First-principles data

the reaction C2H2* → 2 CH* on Ni(111) by harmonic transition-state theory on rev-vdW-DF2 (remark: this method missed its lab check on barriers) => log₁₀ of the forward rate constant k_f (s⁻¹) at 200 °C 2.0, log₁₀ of the forward rate constant k_f (s⁻¹) at 300 °C 4.0, log₁₀ of the forward rate constant k_f (s⁻¹) at 400 °C 5.3, log10 of the backward rate constant in site⁻¹ s⁻¹ at 300 °C and unit coverages 6.5, log10 of the reactive sticking coefficient at 300 °C 0.0
MoCl on the (321) surface of molybdenum by rev-vdW-DF2 (remark: some starts fell apart, so it may be short-lived) => q_Bader(ads) -0.54 e, adsorption-induced work function change at a coverage of one adsorbate per 1.11 nm² 0.01 eV, highest harmonic vibrational frequency of the adsorbate 248 1/cm
a-InGaZnO4 at a low density of 5.24 g/cm³, In atom (bonded to 5 O; 2.79 Å from the defect) at interstitial H (charge -1; as H on metal; nearest metals In at 1.8 Å, In at 2.8 Å, Ga at 3.0 Å, Zn at 3.2 Å and In at 3.3 Å) by r2SCAN (remark: such values missed their lab check, which had only other elements; a learned potential made the glass; usually not the lowest form at this charge; includes a lasting rearrangement of the glass) => ¹¹⁵In quadrupolar coupling constant C_Q 224 MHz, electric-field-gradient (EFG) asymmetry η 0.21
bare Ru(0001) slab, reaction HfCl4 → HfCl3* + Cl* at a full inhibitor layer of hexafluoroacetylacetone (enol) (bound by Hhfac → C5HO2F6* + ½ H2; 2.5 per nm²), simulation cell cross-section 1.57 nm² by optB88-vdW//r2SCAN+rVV10 (remark: not checked against measurements; the inhibitors move aside, over an unknown barrier) => E(adsorbed products) − E(separated reactants) -0.49 eV
amorphous Si2N2O surface model with NH2, OH and NH groups at respective areal densities of 1.7, 3.4 and 3.4 nm⁻², reaction O-H* + HfCp(NMe2)3 → O-Hf(C5H5)(NMe2)2* + HNMe2 (HfCp(NMe2)3 = (cyclopentadienyl)tris(dimethylamido)hafnium), in-plane cell area 1.18 nm², pressure of the gas 10 Pa by transition-state theory on ωB97M-V//r2SCAN+rVV10 (remark: r2SCAN+rVV10 missed its lab check on sticking probabilities; its edge-sharing tetrahedra may be unusually reactive; one patch of a glass that a learned potential made; the slab has a lower form) => log10 of the site-normalised net rate (s⁻¹) at 150 °C, parallel reactions not considered 4.1, log10 of the site-normalised net rate (s⁻¹) at 250 °C, parallel reactions not considered 4.0, log10 of the site-normalised net rate (s⁻¹) at 350 °C, parallel reactions not considered 3.7, log10 of the site-normalised net rate (s⁻¹) at 450 °C, parallel reactions not considered 3.0
CH3NH adsorbate on CoSi2(111), Si-terminated by optB88-vdW//rev-vdW-DF2 (remark: the same calculation in rev-vdW-DF2 missed its lab check) => formation energy relative to CH4(g), NH3(g) and H2(g) -0.03 eV
isolated slab with 6 metal-atom layers built from bulk P42/nmc HfO2 in the (112) orientation, symmetry-restricted bare slab, Miller indices for a 3.6 × 3.6 × 5.2 Å cell by one-shot HSE06 on r2SCAN+rVV10 orbitals and geometries (remark: not checked against measurements; keeps its phase only while its symmetry is held) => surface energy (mean of both faces) 1.69 J/m2, ΔE vs. bulk monoclinic (P21/c) 796.0 meV per cation
Si(100) (2×1) reconstructed surface with every dimer atom capped by one H, reaction Si-H* + Ru(C6H6)(chd) → Si-Ru(chd)(C6H6·H)* (Ru(C6H6)(chd) = (benzene)(1,3-cyclohexadiene)ruthenium), in-plane cell area 1.18 nm², pressure of the gas 10 Pa by transition-state theory on rev-vdW-DF2//r2SCAN+rVV10 (remark: this method missed its lab check on sticking probabilities; a higher saddle may lie on the way; a lower path may exist; an unconfirmed saddle) => Arrhenius parameter E_a for the rate constant from the adsorbed state at 250 °C 0.85 eV, log10 of the rate constant from the adsorbed state in s⁻¹ at 250 °C 4.5, log10 of the back-reaction rate constant in s⁻¹ at 250 °C 6.8, log10(r_fwd / s⁻¹) per site at 250 °C, reverse reaction neglected -4.3